Computed values

TASK run on interstitial O at the interfaces of SiO₂ on both polar surfaces of GaN, 0.1 Å from interface 1 on the GaN side, Ga-polar GaN(0001)/SiO₂, bound to 2 Si in the 0 charge state and 2 Ga in the -2 state (remark: one site in one model; the defect moves or rebonds away from this site; the same calculation in HSE06 missed its lab check) finished: spacing of the (q/q−1) and (q+1/q) charge transition levels, U_eff = ε(q/q−1) − ε(q+1/q), at q = -1 = 0.57 eV
transition-state theory with Eckart tunneling on ωB97M-V//ωB97X-D3(BJ) run on the gas-phase ligand exchange WO2Cl2 + SiH2Cl2 → WH(O)2Cl + SiHCl3 (remark: not checked against measurements) finished: log10(k∞/k_coll) at 100 °C = -20.5, log10(k∞/k_coll) at 200 °C = -17.4, log10(k∞/k_coll) at 300 °C = -15.4, log10(k∞/k_coll) at 400 °C = -13.9
r²SCAN run on gallium zinc oxide (amorphous, 1 Ga per 2 Zn), Ga atom (bonded to 4 O; 3.55 Å from the defect) at an O vacancy holding one H (charge -1; as H on metal; the missing O was bonded to 1 Ga and 3 Zn; nearest metals Ga at 1.7 Å, Zn at 1.9 Å, Zn at 2.1 Å, Zn at 2.3 Å and Ga at 3.5 Å) (remark: not checked against measurements; a learned potential made the glass; metals trap two of the electrons, and in HSE06 such forms are almost never as stable as charge +1; without the cell's charged background, about 0.2 eV higher per unit of positive charge; with the core hole its sign may differ) finished: ΔEB(Ga 1s, initial state) with respect to the pristine-film Ga average = 0.23 eV, Ga 1s BE shift (initial state only, same atom, defective minus pristine) = -0.01 eV
B2GP-PLYP-D3(BJ)//ωB97X-D3(BJ) run on the gas-phase dissociative electron attachment e⁻ + InMe2(iPr-amd) → InMe2⁻ + iPr-amd, iPr-amd: N,N'-diisopropylacetamidinato (remark: not checked against measurements) finished: thermochemical threshold at 0 K = 2.70 eV
PBEsol ΔSCF on r2SCAN+rVV10 geometries run on bare monoclinic-phase HfO₂ (1̄11) substrate, surface O atom (bonded to 2 Hf, and to Si of the adsorbate; 0.1 Å above the adsorbate-free surface's top heavy atom) beside the adsorbed product of the step SiH2(NEt2)2 → SiH2(NEt2)* + NEt2*, surface coverage 0.76 nm⁻² (remark: its lab check passed, but had no case like this; the product may have lower forms) finished: O 1s binding energy (referenced to the vacuum level of the adsorbate-free surface, calibrated to one measured line) = 536.54 eV, O 1s binding energy shift relative to the substrate peak = 0.89 eV
HSE06 on r2SCAN+rVV10 geometries run on t-Hf₀.₅Zr₀.₅O₂:Mg (P42/nmc) with 6.25% Mg on the cation sublattice and 3.12% charge-compensating V_O on the O sublattice, in-plane lattice fixed to the polar phase's (111) plane at -2% biaxial strain, most stable orientation of this phase, one Hf₁₅Zr₁₅Mg₂O₆₂ special quasirandom structure (remark: not checked against measurements; the tetragonal cell is distorted, and is tetragonal only on average) finished: theoretical band gap Eg (counting any defect levels) = 5.7 eV
rev-vdW-DF2 run on H₂ on the Si-terminated (101̄2) surface of TaSi₂ precovered with 5.2 Cl/nm², periodic surface cell of 1.53 square nanometres finished: H–H bond distance in the adsorbate = 0.75 Å
DD-r2SCAN run on cubic diamond (C), substitutional tin atom paired with a substitutional beryllium atom, ground-state configuration in each charge state finished: relaxation volume at charge -1, Fermi level at the top of the valence band = 18.0 Å^3, relaxation volume in charge state -1 with the Fermi level at the conduction band minimum = 17.2 Å^3, biaxial strain coefficient of the formation energy ((001) plane, tensile strain positive) in charge state -1, Fermi energy at the valence-band maximum = -942 meV/%, lowest slope of formation energy vs. tensile strain among defect orientations, uniaxial stress along [110], charge -1, Fermi level at the valence band maximum = -535 meV/%, maximum strain derivative of the defect formation energy over orientations, uniaxial tension along [110], charge state -1, Fermi level at the VBM = -397 meV/%
PBEsol on HSE06 geometries run on rutile (O₂Ti), technetium-on-titanium substitution, charge -2, spin 3/2, about Cs symmetry, nucleus: Ti with 6 O at 2.00 to 2.03 Å, 3.58 Å from the atom with the most spin (remark: this charge is never the stable one) finished: local spin population from Voronoi analysis = 0.428 electrons
TASK run on near-interface H interstitial in HfSiO₄/Si(001), 7.9 Å deep on the Si side of interface 2, lower Si(001)/HfSiO₄, 2 Si bonds at q = +1, 1 Si bonds at q = -1 (remark: one site in one model; a metastable level in HSE06; the same calculation in HSE06 missed its lab check) finished: (+1/0) charge transition level above the Si VBM = 0.62 eV, (0/-1) charge transition level above the Si VBM = 0.62 eV
r2SCAN+rVV10 run on Mg-substituted rocksalt SrO (4 Mg_Sr per 16-f.u. cell), single quasirandom configuration, fully relaxed at zero pressure (remark: not checked against measurements) finished: ΔE_mix vs. 0.75 SrO + 0.25 MgO, both rock salt = 319.5 meV per formula unit
GGA-PBEsol run on α-cristobalite SiO2(101) with 4.9 single silanols per nm², band of the O-H stretch of weakly hydrogen-bonded OH bonded to Si (2 modes per cell) at the reacting site before the step O-HfCl3* + MeNH2 → O-HfCl2(NHMe)* + HCl (earlier: HfCl4 binds at O-H and loses Cl as HCl), 1.6 nm² cell (remark: such values missed their lab check in r2SCAN+rVV10) finished: mean harmonic wavenumber weighted by IR intensity = 3598 1/cm
RPBE//rev-vdW-DF2 run on SiH₂Cl₂ on nickel-terminated δ-Ni₂Si(100) (axes b < a < c) with a pre-existing chlorine coverage of 5.7 atoms per nm², periodic surface cell of 1.05 square nanometres (remark: the same calculation in rev-vdW-DF2 missed its lab check on clean surfaces; the layer rearranges into a higher form than its reference, and a lower one may exist) finished: surface binding energy of the adsorbate, Eb (negative if bound) = -0.08 eV
r2SCAN+rVV10 with HSE06 band edges run on MgZnSe2 (P-4m2), In on Zn's site, an ordered alloy, with the pure elements as reservoirs (remark: not checked against measurements) finished: defect formation energy at mid-gap = 0.25 eV, thermodynamically stable charge state at EF = E_VBM + Eg/2 = 1 e
PBEsol on HSE06 geometries run on ordered Hf₀.₅Zr₀.₅O₂ (Pc), oxygen-site vacancy paired with a tungsten-on-hafnium substitution, polar orthorhombic phase, Hf and Zr in alternate (001) planes, charge -1, spin 1/2, on the O site with 1 Hf and 2 Zr at a mean 2.11 Å, about C1 symmetry, nucleus: Zr with 7 O at 2.03 to 2.32 Å, 3.44 Å from the atom with the most spin (remark: hardly checked against measurements for such a metal; this charge is never the stable one; the ground state is unsure; the isotropic part is numerically unsure by about 3 MHz; the isotropic part lacks core polarization) finished: a_iso(⁹¹Zr) = -8.38 MHz
r2SCAN+rVV10 run on HfSSe (S-Hf-Se from the bottom) on HfS₂ bilayer with both layers on AbC sites, stacking written from the bottom layer up, anion sites capitalized, lattice mismatch fully accommodated by strain (remark: not checked against measurements) finished: interlayer distance between facing atomic planes = 3.027 Å, ΔV (top vacuum − bottom vacuum) = -33.1 mV, rigid-layer shear mode frequency = 15.5 1/cm, interlayer breathing mode frequency in the rigid-layer approximation = 30.4 1/cm, electron transfer between the layers (positive when the upper layer gains electrons) = -0.18 ×10¹² cm⁻²
transition-state theory on r2SCAN+rVV10 run on Ni monomer at an A step (square microfacet) on Os(0001) (remark: this method missed its lab check on barriers) finished: ledge-diffusion hop rate per path along the step bottom at 25 °C = 0.00023 s⁻¹, ledge-diffusion hop rate per path along the step bottom at 100 °C = 0.50 s⁻¹, ledge-diffusion hop rate per path along the step bottom at 250 °C = 3200 s⁻¹, ledge-diffusion hop rate per path along the step bottom at 400 °C = 420000 s⁻¹
PBE0-D3(BJ)/SMD//B3LYP-D4 run on aqueous H₃PO₄ plus H₃O⁺ etching step breaking the Si-O bond of Si(CH₃)₃-OSi(OH)₃ (silylated oxide or low-k film cluster model), 3 additional explicit water molecules, 1 M preassociated etchant, direct pathway without adduct formation (remark: this method missed its lab check; the change with temperature is unreliable) finished: log10 k (Eyring, per bond, k in s⁻¹, 80 °C, 1 M preassociated etchant) = -4.9, log10 k (Eyring, per bond, k in s⁻¹, 160 °C, 1 M preassociated etchant) = -3.6
binary-encounter-Bethe (BEB) theory on G0W0 levels//ωB97X-D3(BJ) run on gaseous NbF5(thf), name: pentafluoro(tetrahydrofuran)niobium (remark: not checked against measurements) finished: maximum of the total ionization cross section σ_ion(E) for electron collisions = 21.4 Å², energy of the electron-impact ionisation cross-section maximum = 97 eV
harmonic transition-state theory on r2SCAN+rVV10//rev-vdW-DF2 run on Al(N(CH₃)₂)2Cl* decomposition to Al(N(CH₃)₂)Cl* and N(CH₃)₂* on the Al-terminated (100) surface of NiAl (remark: the same calculation in rev-vdW-DF2 missed its lab check on barriers) finished: log10 of the forward rate constant in s⁻¹ at 200 °C = 4.0, log10 of the forward rate constant in s⁻¹ at 300 °C = 5.7, log10 of the forward rate constant in s⁻¹ at 400 °C = 6.9, log10 of the reverse rate coefficient in s⁻¹ per surface site at 300 °C, for unit coverages of the reacting species = 5.3, log10 of the fraction of gas-phase collisions with the surface that lead to reaction at 300 °C = 0.0
harmonic transition-state theory on RPBE//rev-vdW-DF2 run on *(CH₃)₃CNH₂ → *CH₃C(CH₂)(CH₃)NH₂ + *H on (CH₃)₃CN*-precovered Mo(110), 2.9 (CH₃)₃CN* nm⁻², periodic surface cell of 1.75 square nanometres (remark: may be too fast, as any rise to the separated fragments isn't counted; the reactant is unbound in this method, so this means little) finished: log10 of the forward rate constant in s⁻¹ at 200 °C = 1.0, log10 of the forward rate constant in s⁻¹ at 300 °C = 3.0, log10 of the forward rate constant in s⁻¹ at 400 °C = 4.4
DD-RSH-CAM run on ordered In₀.₂₅Al₀.₇₅P (P4̄3m), niobium-on-indium substitution, chemically ordered alloy finished: nearest-neighbour Nb–P distance, charge state +2 = 2.40 Å, displacement of Nb from the lattice site in charge state +2 = 0.03 Å, nearest-neighbour Nb–P distance, charge state +1 = 2.43 Å, displacement of Nb from the lattice site in charge state +1 = 0.01 Å, nearest-neighbour Nb–P distance, charge state 0 = 2.46 Å, displacement of Nb from the lattice site in charge state 0 = 0.01 Å
r2SCAN on HSE06 geometries run on β-Ga₂O₃, iron-on-gallium substitution paired with a carbon-on-oxygen substitution, charge +1, spin 2, on the Ga site with 6 O at a mean 2.00 Å and the O site with 3 Ga at a mean 1.87 Å, about Cs symmetry, nucleus: Ga with 4 O at 1.83 to 1.86 Å, 3.35 Å from the atom with the most spin, mean of 2 alike (remark: may be spin-contaminated) finished: CQ(⁶⁹Ga) = 16.6 MHz, local spin population from Voronoi analysis = 0.007 electrons
r²SCAN run on gallium zinc oxide (amorphous, 2 Ga per 1 Zn), Ga atom (with a share of the trapped electrons; neighbours O at 1.87, 1.89 and 1.92 Å; nearest metal Zn at 2.31 Å; 4.15 Å from the defect) at interstitial H (charge -1; as a hydroxyl; nearest metals Zn at 2.2 Å, Zn at 2.5 Å, Ga at 2.5 Å, Ga at 2.7 Å and Ga at 2.7 Å) (remark: not checked against measurements; a learned potential made the glass; the structure isn't a minimum in HSE06; metals trap two of the electrons; includes a lasting rearrangement of the glass; without the cell's charged background, about 0.2 eV higher per unit of positive charge; with the core hole its sign may differ) finished: ΔEB(Ga 1s, initial state) with respect to the pristine-film Ga average = -0.70 eV, Ga 1s BE shift (initial state only, same atom, defective minus pristine) = -0.51 eV